Computed values

formula	space group	theory	calculated minimum direct energy gap [eV]
FeMn$_{2}$KO$_{6}$	No. 63	r2SCAN+U	2.27